Computed values

With HSE06 on r²SCAN geometries, we obtain for an O atom (bonded to 1 In, 1 Ga and 1 Zn at 1.81 to 2.10 Å) (the lower in coupling of 2 such) in InGaZnO$_{4}$ (amorphous, low density, 5.53 g/cm³) (quenched structure 1, no defects) (remark: such values missed their lab check; a learned potential made the glass) a ¹⁷O quadrupole coupling C_Q (eQV_zz/h) of 4.59 MHz.